Calculated properties

α-cristobalite SiO$_2$(101) with a single-silanol density of 4.9 nm⁻², band of the Hf-N stretch of NH2 bonded to Hf (mixed with the motion of the slab's own bonds; one mode per cell) at the reacting site after the step O-HfCl3* + NH3 → O-HfCl2(NH2)* + HCl (earlier: HfCl4 binds at O-H and loses Cl as HCl), 1.6 nm² per periodic cell | PBEsol (remark: another conformer than in r2SCAN+rVV10; the product may have lower forms) | mean length of the stretching bonds: 2.063 Å